DFT results

According to PBE+U, trisodium orthovanadate [Pmn21] has a cell length a of 7.129 Å, a b lattice parameter of 6.166 Å and a c-axis length of 5.642 Å.
At the rev-vdW-DF2 level, PbGeMo2Te6 [R3] (biaxially strained by +2% in the (0001) plane) shows a cell length a of 7.389 Å, a c-axis length of 19.14 Å, a mass density of 6.810 g/cm3, an average nearest-neighbor distance ⟨d_NN⟩ of 2.781 Å, a d_min(Pb–first shell) of 3.091 Å and a maximum first-shell Pb–neighbour separation r_max of 3.624 Å.
According to rev-vdW-DF2, YbGePCl [R3m] has a cell length a of 3.809 Å, a c-axis length of 22.79 Å, a mass density of 5.431 g/cm3, an average nearest-neighbor distance ⟨d_NN⟩ of 2.608 Å, a d_min(Yb–first shell) of 2.684 Å and a maximum first-shell Yb–neighbour separation r_max of 2.849 Å.
According to GGA-PBEsol, Mg2SnSiN4 [I-4] has a cell length a of 4.711 Å, a c-axis length of 8.798 Å, a mass density of 4.277 g/cm3, an average nearest-neighbor distance ⟨d_NN⟩ of 1.885 Å, a d_min(Sn–first shell) of 2.063 Å and a maximum first-shell Sn–neighbour separation r_max of 2.063 Å.